Simulation summary

- CdInAlO4 in R3m, +0.8% biaxial strain in the (11-20) plane: revPBE+D3 (remark: doubtful) hole conductivity effective mass (directional harmonic mean) 2.825 m_e
- Al5GaN6 in P-6m2, hexagonal: DFT-LDA hole conductivity effective mass (directional harmonic mean) 0.546 m_e
- proustite Ag3AsS3: GGA-PBEsol hole conductivity effective mass (directional harmonic mean) 0.473 m_e
- InTe, nanosheet, +1% biaxial strain in its plane: DFT-LDA hole conductivity effective mass (directional harmonic mean) 3.192 m_e, strain energy per atom 1.513 meV per atom, mean in-plane 2D stress (positive = tensile) 0.606 N/m
- ZrSiC2 in P63mc: GGA-PBEsol hole conductivity effective mass (directional harmonic mean) 0.203 m_e, Hill-averaged shear modulus GH 42.47 GPa, isotropic Young's modulus in the Voigt–Reuss–Hill (VRH) scheme 117.4 GPa, C11 273.1 GPa, C12 97.74 GPa
- Ge5Si9 in R3m, -0.75% uniaxial strain along [0001]: GGA-PBE hole conductivity effective mass (directional harmonic mean) 0.152 m_e, strain energy per atom 0.638 meV per atom, uniaxial tensile stress (negative in compression) -1.220 GPa
- ordered Sn0.5Ge0.5O2 in Pnc2, orthorhombic, +3% biaxial strain in the (001) plane, other dimensions held: revTPSS hole conductivity effective mass (directional harmonic mean) 1.911 m_e
- dolomite CaMgC2O6 in R-3: GGA-PBEsol (remark: doubtful) hole conductivity effective mass (directional harmonic mean) 3.887 m_e
- RbNiF3 in Pm-3m: GGA-PBE (remark: doubtful) hole conductivity effective mass (directional harmonic mean) 6.410 m_e
- Al2O3Rb2S in R-3m, rhombohedral: GGA-PBE (remark: doubtful) hole conductivity effective mass (directional harmonic mean) 1.791 m_e
- AgCl2Rb in P4/mmm, tetragonal: vdW-DF (remark: doubtful) hole conductivity effective mass (directional harmonic mean) 1.152 m_e
- MoSSe3W in P3m1, trigonal, +1% uniaxial strain along [11-20]: PBE+D3(BJ) hole conductivity effective mass (directional harmonic mean) 0.808 m_e, strain energy per atom 1.116 meV per atom, uniaxial tensile stress (negative in compression) 1.901 GPa